Calculated properties

| Crystal | Space group | System | Theory | Result |
|---|---|---|---|---|
| AgY<sub>6</sub>S<sub>4</sub> | Cmcm | - | r2SCAN meta-GGA | modulus of rigidity 44 GPa; Young's modulus of elasticity 112 GPa |
| CoY<sub>15</sub>Se<sub>16</sub>S<sub>16</sub> | P1 | - | r2SCAN meta-GGA | cell volume per atom 24.4 Å3/atom |
| AlGa<sub>3</sub>Hf<sub>2</sub> | Cmmm | (131) surface plane | r2SCAN meta-GGA | γ<sub>surf</sub> 1.39 J/m² |
| W<sub>3</sub>NbNa<sub>2</sub>K<sub>2</sub>O<sub>12</sub> | Pmm2 | - | r2SCAN meta-GGA | B<sub>0</sub> 218 GPa |